PBEsol (partly with r2SCAN force constants) + T-matrix and Boltzmann transport run on 4H-CSi (P63mc), sodium at the carbon position (Na(C)), 4H polytype, hexagonal (h) C site, charge +3, Na relaxed off the site, like an interstitial beside a vacancy, no free-carrier scattering, 1e20 defects/cm³ (remark: the same calculation in r2SCAN missed its lab check on dopants that give free carriers; the defect's scattering is probably a little low; from a small supercell, whose images affect the defect strongly; rough, as a distortion around the defect is nearly unstable) finished: average phonon-defect scattering rate at 2 THz due to force-constant changes only = 3.3 ns⁻¹, average phonon-defect scattering rate at 3 THz due to force-constant changes only = 250 ns⁻¹, average phonon-defect scattering rate at 4 THz due to force-constant changes only = 250 ns⁻¹, average phonon-defect scattering rate at 6 THz due to force-constant changes only = 56 ns⁻¹, average phonon-defect scattering rate at 8 THz due to force-constant changes only = 150 ns⁻¹, average phonon-defect scattering rate at 12 THz due to force-constant changes only = 150 ns⁻¹